First-principles data

1. SnSi2Ge3 (11-20) surface (P3m1), slab thickness 8.1 Å, H-passivated: GGA-PBE electron affinity 3.17 eV
2. Nb2O5 (P21/m), sheet, 2 layers: PBE+D3(BJ) electron affinity 6.48 eV [expt.: Nb2O5 (phase not stated): electron affinity 4.33 eV]